1. WVS4 [P-6m2], neutral S vacancy (next to 3 W), 24-atom cell, from the pure elements: r2SCAN (remark: doubtful: it includes the strain energy of another functional's geometry) formation energy 3.11 eV
2. Hf3Ge2 [P4/mbm], (100)-oriented surface, 7.1 Å film: r2SCAN density of states within about 0.2 eV of the Fermi level 1.004 states/eV per atom
3. Ni, (111)-oriented surface, 14.0 Å film: PBEsol net magnetic moment 0.62 μB per atom
4. Ru, (0001)-oriented surface, 17.0 Å film: PBEsol surface energy 3.02 J/m²
5. β-Sn3N4, V_Sn (q = 0) defect, 28-atom cell: LAK calculated gap between filled and empty levels 0.032 eV
6. Ga2BSbP2 [P1]: LDA volume 18.4 Å³ per atom
7. fluorite-type CoSi2, (111)-oriented surface, 18.4 Å film: r2SCAN+rVV10 (remark: doubtful: it includes the strain energy of another functional's geometry) surface energy 1.95 J/m²
8. Sc2InN3 [P-3m1], (10-10) surface, 11.2 Å film: PBE electron affinity 3.04 eV